Computed values

Compound	Space group	Method	Remark	Energy of mixing from Ga4P3As and Al4P3As in the Amm2 structure [meV/atom]
GaAl3P3As	Amm2, no. 38	r²SCAN	doubtful: it includes the strain energy of another functional's geometry	-1.932